Computed values

At the HISS level, H at an O vacancy near the interface of amorphous Al$_2$O$_3$ with SnO(001) (2.7 Å deep in SnO, measured from interface 1) (remark: one site in one model; one charge is only metastable; the passivant doesn't stay bonded at the defect; includes a wider rearrangement of the stack; an unsure charge correction; its depth differs with its charge; the same calculation in HSE06 missed its lab check) shows an E(+3/+2) − E$_V$, with E$_V$ of SnO of 1.22 eV, an E(+3/+1) − E$_V$, with E$_V$ of SnO of 1.05 eV and an E(+1/-1) − E$_V$, with E$_V$ of SnO of 1.71 eV.